At the LAK on r2SCAN geometries level, Ga-doped Si (Fd-3m, 3.12 at.% substitutional Ga, 1.5×10²¹ cm⁻³) (without spin-orbit coupling, periodic arrangement of neutral dopant atoms, undoped bulk r2SCAN cell dimensions) (remark: not checked against measurements) shows a folding-corrected band slope dE/dk at the Fermi surface relative to the undoped band's of 1.01, an unfolded spectral weight at the Fermi wave vector k_F of 78 %, a contribution of gallium orbitals to the band on the Fermi surface (FS) of 11 % and a projected weight of the undoped band on the atom to be replaced, at the Fermi surface of 3.1 %. According to HSE, O replacing C in 3C-SiC (remark: a less sure level; may be too deep) has a transition level ε(+2/+1) measured from the VBM of 1.84 eV, a transition level ε(+2/+1) measured down from the CBM of 0.38 eV, a transition level ε(+1/0) measured from the VBM of 2.18 eV and a transition level ε(+1/0) measured down from the CBM of 0.05 eV. According to HISS, a pair made of an O vacancy and S replacing O in α-quartz SiO₂ (No. 154) (total magnetic moment 1 μB for q = +1 and 0 μB for q = 0, metastable configuration at q = 0) (remark: one charge is never the lowest (negative U); such barriers missed their lab check, and real ones can be far lower) has a classical electron capture barrier at charge +1 from the configuration coordinate diagram of 0.52 eV and a Marcus barrier for electron capture in charge state +1 of 0.50 eV. According to r²SCAN, substitutional Cl at the O site in a-InGaZnO with In:Ga:Zn = 4:1:1 (charge -1, as a chloride ion, with two electrons trapped near it, with Cl bonded to In at 2.55 Å, In at 2.69 Å, In at 2.79 Å, In at 2.80 Å) (remark: a learned potential made the glass; in a larger cell the conduction band may take its electrons) has an ω_max of the defect (harmonic, host fixed) of 254 cm⁻¹ and a Bader partial charge on that chlorine of -0.68 e. According to r2SCAN+rVV10, the etch step Cl2(g) → Cl (near the surface, with no covalent bond to it) + Cl (on a further Si), with none of the surface's bonds parted (the first reaction of Cl2 near the Si-Ge back bond of (*Ge)SiCl3; once the site has reacted with 2 Cl2; Ge in place of two of the site's Si neighbours) on Si(100)-(2×1) slab fully Cl-capped at the dimers, one Cl per dimer atom (in-plane supercell area: 1.18 nm2) (remark: includes the strain of a crowded layer) has a Cl-Cl distance at the transition state, a bond that the reaction breaks of 2.59 angstrom and a lower bound on the magnitude of the transition-state imaginary frequency of 111 cm⁻¹. According to r²SCAN, an O atom (bonded to 1 In and 2 Ga at 1.85 to 2.23 Å) (the higher in coupling of 2 such) in amorphous indium gallium zinc oxide with an atomic ratio of In:Ga:Zn = 1:2:1 (sample 1, generated by quenching, no defect introduced) (remark: such values missed their lab check; a learned potential made the glass) has a ¹⁷O quadrupole coupling constant (C_Q) of 4.82 MHz and an asymmetry η_Q of the quadrupole coupling tensor of 0.44. At the rev-vdW-DF2//r2SCAN+rVV10 level, the reaction O-[C6H11]* + MoCl5 → O-MoCl4* + [C6H11]Cl at a full inhibitor layer of 3-hexyne (bound by hexyne + H* → C6H11*; 2.7 per nm²) on amorphous TiO2 with 4.1 OH per nm² (1.46 nm² cell) (remark: not checked against measurements; one patch of a glass that a learned potential made; the separated products may be too high) shows a reaction energy including product desorption, relative to the separated reactants of -0.66 eV. According to HSE06 on r2SCAN geometries, an O atom (bonded to 1 Ga and 2 Zn at 1.83 to 1.92 Å) in amorphous InGaZnO₄ cooled from the melt at 270 K/ps (sample 1, generated by quenching, no defect introduced) (remark: such values missed their lab check; a learned potential made the glass) has a ¹⁷O quadrupole coupling constant (C_Q) of 4.92 MHz.